Ba2InO3F(100) slab (P4/nmm), t_film = 6.2 Å; r²SCAN; average nearest-neighbour interatomic distance 2.279 Å; film thickness (nucleus to nucleus) 4.337 Å; shortest interatomic distance 2.075 Å
Zr2ZnAl, thin (100)-oriented layer, ~11 Å thick ({110} of the parent tetragonal lattice), outermost Al replaced by Ga; GGA-PBEsol; average nearest-neighbour interatomic distance 2.876 Å; separation of the outermost nuclei along the surface normal 8.540 Å; distance from a substituted site to the nearest host atom in the film 2.886 Å
PdPtAs4(001) slab (P2_1/c), t_film = 9.0 Å; r²SCAN; average nearest-neighbour interatomic distance 2.441 Å; film thickness (nucleus to nucleus) 7.301 Å; shortest interatomic distance 2.430 Å
YScAgCu (P4mm), (110) surface, 7.2 Å film; r²SCAN; average nearest-neighbour interatomic distance 2.791 Å; film thickness (nucleus to nucleus) 5.061 Å; shortest interatomic distance 2.629 Å
PdAuAg4(100) slab (C2/m), t_film = 8.5 Å; r²SCAN; average nearest-neighbour interatomic distance 2.795 Å; film thickness (nucleus to nucleus) 6.986 Å; shortest interatomic distance 2.778 Å
Ti2Ga3(110) slab (P4/m), t_film = 8.8 Å; r²SCAN; average nearest-neighbour interatomic distance 2.655 Å; film thickness (nucleus to nucleus) 7.774 Å; shortest interatomic distance 2.587 Å
PdNi5(11-20) slab (P-3m1), t_film = 7.6 Å; r²SCAN; average nearest-neighbour interatomic distance 2.385 Å; film thickness (nucleus to nucleus) 6.933 Å; shortest interatomic distance 2.322 Å
Mg2IrSi2 (P4/mbm), (100) surface, 9.3 Å film; r²SCAN; average nearest-neighbour interatomic distance 2.484 Å; film thickness (nucleus to nucleus) 8.148 Å; shortest interatomic distance 2.306 Å
CsCuSe(100) slab (Cmcm), t_film = 8.2 Å; HSE; average nearest-neighbour interatomic distance 2.647 Å; film thickness (nucleus to nucleus) 5.774 Å; shortest interatomic distance 2.279 Å
TeSe2 (C2), two-dimensional structure, 5 ML; HSE06+D3; average nearest-neighbour interatomic distance 2.434 Å; separation of the outermost nuclei along the surface normal 18.16 Å; average layer-to-layer distance 4.100 Å
Ag3PTe4(100) slab (Pmn2_1), t_film = 17.3 Å; HSE; average nearest-neighbour interatomic distance 2.601 Å; film thickness (nucleus to nucleus) 16.77 Å; shortest interatomic distance 2.482 Å
PbGeSi16C2 (Cm); GGA-PBEsol (remark: doubtful: the cells may differ in a second way, such as a distortion that only some of them made, so their differences needn't come from the stated change); average nearest-neighbour interatomic distance 2.218 Å